* CaPdP (space group Pmc21): HSE06 isotropic shear modulus μ (Hill approximation) 46.78 GPa, modulus of elasticity (Hill average) 119.2 GPa, VRH Poisson's ratio 0.274, longitudinal wave velocity of the polycrystalline aggregate 5.505 km s⁻¹, S-wave velocity of the polycrystalline material 3.071 km s⁻¹, elastic Debye temperature θD 376.3 K
* Co5Pt2Pd (space group R3m): PBEsol average DOS within approximately ±0.4 eV of the Fermi level 1.032 states/eV per atom, degree of spin polarisation around EF -61.55 %, maximum spin magnetic moment on a single atom 1.902 Bohr magnetons